DFT results

Formula  Symmetry  Functional  Remark  Result
BeZn4Se5  I-4m2  DFT (PBE)  -  lattice constant a 3.966 Å; lattice constant c 28.33 Å; density 4.959 g/cm³; mean distance to the nearest neighbour 2.421 Å; shortest distance between two atoms 2.313 Å
ordered In0.75Ga0.25Se0.625S0.375  Pm  DFT (r2SCAN)  doubtful: it includes the strain energy of another functional's geometry  formation energy -0.7 eV/atom